With r2SCAN, we obtain for Ba2Lu2O5 (C2/m) an electron band mass of 0.42 m_0.